{"compound": "aqueous Si-O bond cleavage by HF in the silylated oxide or low-k film cluster model Si(CH2CH2CF3)(CH3)2-OSiH3", "system": "with 3 extra explicit water molecules and 1 M etchant, via an associative route", "method": "LC-ωPBE-D3(BJ)/SMD//B3LYP-D4", "remark": "this method missed its lab check", "Gibbs free energy of the reactant complex relative to the separated reactants at 25 °C [kJ/mol]": 29.6, "ΔG of the adduct intermediate with respect to the separate reactants at 25 °C [kJ/mol]": 111.5, "Gibbs free energy of the product complex relative to the separated reactants at 25 °C [kJ/mol]": 27.4}
{"compound": "amorphous In-Ga-Zn oxide (In:Ga:Zn = 3:2:1)", "system": "O atom (bonded to 1 In and 2 Ga at 1.87 to 2.07 Å), defect-free, quenched sample 3", "method": "LAK on r2SCAN geometries", "remark": "such values missed their lab check; a learned potential made the glass; the sign means little, as η is near 1", "¹⁷O QCC (C_Q) [MHz]": -4.60}
{"compound": "amorphous InGaZnO_x (In/Ga/Zn molar ratio 1/3/6)", "system": "Zn atom (bonded to 4 O; 3.59 Å from the defect) at interstitial H (charge -1; as a hydroxyl; nearest metals Zn at 2.4 Å, Ga at 2.4 Å, Ga at 2.6 Å, Ga at 2.8 Å and Zn at 3.1 Å)", "method": "DFT (r2SCAN)", "remark": "not checked against measurements; a learned potential made the glass; metals trap two of the electrons, and in HSE06 such forms are almost never as stable as charge +1; without the cell's charged background, about 0.2 eV higher per unit of positive charge; with the core hole its sign may differ", "initial-state chemical shift of the Zn 1s binding energy from its mean in the defect-free film [eV]": -0.13, "defect-induced initial-state shift in the Zn 1s binding energy of the same atom [eV]": -0.11}
{"compound": "amorphous InGaZnO_x (In/Ga/Zn molar ratio 3/1/1)", "system": "In atom (bonded to 6 O at 2.13 to 2.27 Å), defect-free, melt-quenched sample 5", "method": "r2SCAN with semicore states", "remark": "such values missed their lab check, which had only other elements; a learned potential made the glass", "C_Q(¹¹⁵In) [MHz]": -127}
{"compound": "amorphous GaZnO_x (Ga/Zn = 1/2)", "system": "Zn atom (neighbours O at 1.93, 1.95, 1.97 and 2.06 Å; nearest metal Zn at 2.98 Å; 2.24 Å from the defect) at an O vacancy (charge +2; the missing O was bonded to 1 Ga and 3 Zn; nearest metals Ga at 1.8 Å, Zn at 2.2 Å, Zn at 2.3 Å, Zn at 2.3 Å and Zn at 3.1 Å)", "method": "LAK on r2SCAN geometries", "remark": "such values missed their lab check; a learned potential made the glass; the sign means little, as η is near 1", "⁶⁷Zn quadrupole coupling C_Q (eQV_zz/h) [MHz]": 8.3, "EFG asymmetry parameter η": 0.94}
{"compound": "0.25 ML O(hcp)/Ru(0001)-(2×2)", "system": "C atom (bonded to H, 2 C and Ni; one of 4 alike) of intact adsorbed NiCp2, adsorbed at an areal density of 0.99/nm²", "method": "PBEsol ΔSCF on r2SCAN+rVV10 geometries", "remark": "not checked against measurements; partly dissociated, with a bond stretched by over 18%", "XPS chemical shift of C 1s vs. C bonded to 4 H in CH4(g) (adsorbate-free surface work function added) [eV]": -1.83}
{"compound": "wurtzite GaN", "system": "H interstitial complexed with a F interstitial (H(i)–F(i)), spin state with total moment 1 μB for defect charge +1 and 0 μB for defect charge 0, metastable form of the defect at charge 0", "method": "DD-r2SCAN", "remark": "the same atoms are lower as another defect; such barriers missed their lab check, and real ones can be far lower", "classical electron capture barrier at charge +1 from the configuration coordinate diagram [eV]": 0.61}
{"compound": "zinc blende InP", "system": "Pd replacing In (PdIn), N↑ − N↓ equivalent to 2 μB at q = +1 and 3 μB at q = 0", "method": "HISS", "remark": "the same atoms are lower as another defect; the spin is unsure; from an extrapolated curve; such barriers missed their lab check, and real ones can be far lower", "classical electron capture barrier at charge +1 from the configuration coordinate diagram [eV]": 1.86, "height of the crossing point above the initial-state minimum in the configuration coordinate diagram, hole capture at q = 0 [eV]": 0.01, "non-radiative hole-capture barrier by Marcus theory, starting from charge state 0 [eV]": 0.01}
{"compound": "IrSi", "space_group": "Pnma", "system": "Be migration by the vacancy mechanism, on Si's site, paired with a vacancy of Si, axes b < a < c", "method": "DFT (r2SCAN)", "remark": "not checked against measurements", "binding energy of the solute–vacancy pair (positive values mean binding) [eV]": 0.08}
{"compound": "alpha-quartz SiO2", "system": "Li interstitial complexed with Al replacing Si (Li(i)–Al(Si)), charge +1, spin 1/2, about C1 symmetry, nucleus: O with 2 Si at 1.59 to 1.64 Å, 2.58 Å from the atom with the most spin", "method": "r2SCAN on HSE06 geometries", "remark": "HSE06, which gave the structure, may spread the hole too far; in a test radical the isotropic part was over 25% off the all-electron value", "isotropic hyperfine parameter a for ¹⁷O [MHz]": -4.55, "¹⁷O dipolar hyperfine coupling T (A∥ = a_iso + 2T) [MHz]": -9.72}
{"compound": "single Hf atom on unsupported 1H-phase MoSe2 monolayer with one substitutional O at an upper-face Se site", "system": "adsorbed from above, 81-atom sheet supercell", "method": "HSE06+rVV10 on r2SCAN+rVV10 geometries", "highest occupied level relative to vacuum on the atom side [eV]": -4.56, "E_LUMO − E_vac (atom side) [eV]": -3.76}
{"compound": "corundum (Al2O3)", "system": "La replacing Al complexed with Ge replacing Al (LaAl–GeAl), ground-state configuration in each charge state", "method": "hybrid DFT (HSE06)", "remark": "the supercell may bias an open shell's anisotropy; not checked against measurements", "lowest principal value of the force dipole tensor at defect charge q = +2, Fermi level at the top of the valence band (positive when it dilates the crystal) [eV]": 28.3, "P2 (principal elastic dipole components ordered P1 ≤ P2 ≤ P3, positive = expansive), q = +2, EF = E_VBM [eV]": 32.8, "elastic dipole tensor, max. principal value (q = +2, EF at VBM, > 0 for expansion) [eV]": 36.2}
{"compound": "bilayer of GaSe-type GaInS2 (S-In-Ga-S from the bottom) on GaSe in AbbA AccA stacking", "system": "stacking written from the bottom layer up, anion sites capitalized, lattice mismatch fully accommodated by strain", "method": "rev-vdW-DF2", "remark": "not checked against measurements; sensitive to the choice of valence shells", "total energy relative to AbbA BaaB stacking [meV per unit cell]": 67.19, "spacing of the atomic planes bounding the van der Waals gap [angstrom]": 3.741}
{"compound": "Ga vacancy near the interface of SiO2 on polar GaN", "system": "5.9 Å deep in GaN from interface 1, the Ga-polar (0001) face of GaN in contact with SiO2, 4-fold N coordinated", "method": "hybrid DFT (HSE06)", "remark": "one site in one model; not converged with the cell's size; an unsure charge correction; this method missed its lab check", "Franck–Condon (vertical) charge transition level, -2 → -3, above the GaN valence band edge [eV]": 2.79, "energy gained by relaxing the defect in charge state -3 from the geometry of charge state -2 [eV]": 0.69, "Franck–Condon (vertical) charge transition level, -3 → -2, above the GaN valence band edge [eV]": 1.55, "energy gained by relaxing the defect in charge state -2 from the geometry of charge state -3 [eV]": 0.54, "mass-weighted atomic displacement on charge capture or emission, ΔQ (-2/-3) [amu^½ Å]": 1.9}
{"compound": "SiH2I2* dissociation to SiH2I* + I* on the (100) face of Ni-terminated δ-Ni2Si, axes chosen so that b < a < c, carrying 13.4 Si per nm²", "system": "1.05 nm² of surface per periodic cell", "method": "RPBE//rev-vdW-DF2", "remark": "the surface itself rearranges; the saddle is mainly another motion than the bond's breaking; the reactant is unbound in this method, so this means little", "ETS − EIS, with the adsorbed reactant as initial state [eV]": 0.35}
{"compound": "ordered Hf0.5Zr0.5O2", "space_group": "Pc", "system": "Y replacing Hf complexed with Ga replacing Hf (YHf–GaHf), polar orthorhombic phase, Hf and Zr in alternate (001) planes, charge -1, spin 1/2, about C1 symmetry, nucleus: O with 1 Hf at 2.05 Å, 1 Ga at 2.10 Å, 1 Zr at 2.19 Å and 1 O at 2.33 Å, 2.33 Å from the atom with the most spin", "method": "hybrid DFT (HSE06)", "remark": "a lower, rearranged state exists", "¹⁷O A-tensor eigenvalue of smallest magnitude [MHz]": -6.09, "oxygen-17 hyperfine interaction tensor eigenvalue with the middle absolute value [MHz]": -7.15, "¹⁷O A-tensor eigenvalue of largest magnitude [MHz]": -145, "core spin-polarisation contribution to A_iso(¹⁷O) [MHz]": 39.3}
{"compound": "HfN", "space_group": "Fm-3m", "system": "Cr replacing Hf (CrHf), element-rich limits at μi = μi(pure element) or where a vacancy formation energy reaches zero, other compounds neglected", "method": "optB86b-vdW on r2SCAN geometries", "remark": "not checked against measurements", "dissolution energy of Cr from bulk Cr (Hf-rich) [eV]": 2.81, "dissolution energy of Cr from bulk Cr (N-rich) [eV]": 1.16}
{"compound": "a single Ag adatom on Ta(110) under 1.5% of biaxial compression", "method": "DFT-PBEsol", "remark": "not checked against measurements", "lowest hopping diffusion barrier [eV]": 0.284}
{"compound": "aqueous conversion of [Sn(C3H2O4)(OH)3(H2O)]⁻ (distorted octahedral, singlet, ligand bound by 2 carboxyl O) to [Sn(C3H2O4)(OH)3(H2O)2]⁻ (octahedral, singlet, ligand bound by 1 carboxyl O)", "system": "balanced by liquid water; ligand, in any protonation state: malonate", "method": "PBE0-D3(BJ)/SMD//B3LYP-D4 with no outer waters", "remark": "not checked against measurements", "change in standard Gibbs free energy at 25 °C [kJ/mol]": 27.4}
{"compound": "zinc substituting for silicon near the interface of amorphous SiO2 on amorphous InGaZnO4, model 2", "system": "interface 2, depth 1.6 Å into a-SiO2, 4 oxygen neighbors", "method": "DFT (r2SCAN)", "remark": "one site in one model; a metastable level in HSE06; includes a wider rearrangement of the stack; involves a charge at which the stack's own anions bond to each other; not converged with the cell's size; the same calculation in HSE06 missed its lab check", "Et − Ev (+1/0), a-InGaZnO4 [eV]": 0.44}
{"compound": "hydroxylated wurtzite ZnO(0001), with 5.6 bridging OH per nm²", "system": "O atom (bonded to O and 2 Zn of the surface) of adsorbed atomic O, coverage 0.92 per nm²", "method": "r2SCAN on r2SCAN+rVV10 geometries", "remark": "the slab has an unscreened polarization field; a bond of the surface opens", "O Bader charge (ground state) [e]": -0.65}
{"compound": "OH⁻-mediated Si–N bond breaking in the SiF3-NHSiH3 cluster model of silicon nitride in water", "system": "with 4 extra explicit water molecules and 1 M etchant, via an associative route", "method": "ωB97M-V/SMD//B3LYP-D4", "remark": "this method missed its lab check; ωB97M-V's Si-N barriers are far below those from measured etch rates", "overall free-energy barrier ΔG‡ (25 °C, largest climb from the reactants or any earlier minimum) [kJ/mol]": 59.9, "per-bond log10 TST rate (rate in s⁻¹) for 1 M etchant at T = 25 °C": 2.3}
{"compound": "protolytic elimination of HF from MoF6 + HBr to form MoBrF5 in the gas phase", "method": "transition-state theory with Eckart tunneling on ωB97M-V//ωB97X-D3(BJ)", "remark": "this method missed its lab check on rates; part of the path wasn't followed, so the barrier may be higher", "log10 rate constant (cm3 molecule-1 s-1, 100 °C, high-P limit)": -26.6, "log10 rate constant (cm3 molecule-1 s-1, 200 °C, high-P limit)": -23.7, "log10 rate constant (cm3 molecule-1 s-1, 300 °C, high-P limit)": -21.7, "log10 rate constant (cm3 molecule-1 s-1, 400 °C, high-P limit)": -20.3}
{"compound": "breaking of the Si–O bond of Si(CH3)2–O by H3PO4 in aqueous solution, in the Si(CH3)2O(SiH2O)2 ring representing a low-k organosilicate", "system": "with 3 extra water molecules treated explicitly, 1 mol L⁻¹ etchant, direct pathway involving no adduct", "method": "r2SCAN-D4/SMD//B3LYP-D4", "remark": "this method missed its lab check", "overall free-energy barrier ΔG‡ (25 °C, largest climb from the reactants or any earlier minimum) [kJ/mol]": 93.2, "per-bond log10 TST rate (rate in s⁻¹) for 1 M etchant at T = 25 °C": -3.5}
{"compound": "bilayer of H-WSTe (S-W-Te from the bottom) on H-WSTe (Te-W-S from the bottom) midway between AbA BcB and AbA CaC stacking", "system": "bottom-up stacking notation, uppercase anions", "method": "HSE06-D3(BJ) on r2SCAN+rVV10 geometries", "remark": "not checked against measurements; sensitive to the layer spacing, which this method didn't relax", "energy measured from that of the AbA BcB registry [meV per unit cell]": 30.43}
{"compound": "amorphous In-Ga oxide (In:Ga = 1:5)", "system": "In atom (bonded to 6 O; 4.00 Å from the defect) at interstitial H (charge +1; as a hydroxyl; nearest metals Ga at 2.3 Å, Ga at 2.5 Å, In at 2.8 Å, Ga at 2.8 Å and In at 3.3 Å)", "method": "LAK on r2SCAN geometries", "remark": "such values missed their lab check, which had only other elements; a learned potential made the glass; includes a lasting rearrangement of the glass", "C_Q(¹¹⁵In) [MHz]": 209}
{"compound": "orthorhombic perovskite PbZrO3", "space_group": "Pbam", "system": "Mo replacing Pb (MoPb), Wyckoff position 4h, coordinated by 8 O at 2.73 Å on average", "method": "DFT (r2SCAN)", "remark": "this charge state isn't settled", "r_min(Mo–O), charge state q = -2 [angstrom]": 2.11, "molybdenum displacement from the lattice site in the -2 charge state [angstrom]": 1.37, "r_min(Mo–O), charge state q = -4 [angstrom]": 2.18, "molybdenum displacement from the lattice site in the -4 charge state [angstrom]": 1.43}
{"compound": "single-layer SnS with the SnS structure", "system": "at -1% biaxial strain, in a form that is relaxed from a start with the two planes slid opposite ways, and the metals close together between the chalcogens, on the polar form's lattice", "method": "DFT-PBEsol", "remark": "not checked against measurements", "ΔE vs. the polar structure [meV per 4-atom cell]": 453.33}
{"compound": "pristine Mo(110)", "system": "ordered monolayer of the carboxylic acid C7H5F9O2 (R-COOH → RCOO* + ½ H2, R = 1H,1H,2H,2H-perfluorohexyl), areal density 3.58 nm⁻², 1-molecule supercell", "method": "r2SCAN+rVV10 on rev-vdW-DF2 geometries", "remark": "not checked against measurements; a carboxylate has bent over, and binds through its carbon too", "average reaction energy per adsorbate (uncoated surface and gas as reference, negative = favourable) [eV]": -3.01}
{"compound": "otherwise clean InN(11-20)", "system": "reaction OH* → O* + H* (decomposition of an adsorbed fragment; the group's H moves to a surface N atom that is three or more bonds from its site, and its O atom bonds to a surface In atom that is two bonds from its site) at two bonded surface atoms (In-OH and N-H), 1.40 nm² cell", "method": "ωB97M-V//r2SCAN+rVV10", "remark": "r2SCAN+rVV10 missed its lab check on barriers; the reference surface relaxed to a lower form", "reaction barrier [eV]": 0.98, "barrier for the reverse reaction [eV]": 0.33}
{"compound": "cluster of 3 copper atoms on hydroxylated monoclinic HfO2(-111) with 2.3 terminal OH per nm² and 2.3 bridging OH per nm²", "system": "lowest-energy structure found, unreacted with the surface", "method": "r2SCAN+rVV10", "remark": "this method missed its lab check", "island binding energy per atom with respect to well-separated adatoms (> 0 if bound) [eV]": 0.94, "energy to remove one atom from the cluster as an isolated adatom [eV]": 0.89}
{"compound": "oxygen vacancy near the a-HfO2/a-SiO2 interface (model 2)", "system": "1.2 Å into the amorphous SiO2 from interface 1, total charge 0, reaction: Si-Si + H2 → Si-H + H-Si", "method": "r2SCAN + transition-state theory with a kT/h prefactor", "remark": "one path at one site in one model; an end point may not be fully relaxed; may include a change elsewhere in the stack; not checked against measurements", "log10(k_forward [s⁻¹]), ZPE included, at 125 °C": -18.9, "log10(k_forward [s⁻¹]), ZPE included, at 400 °C": -5.7}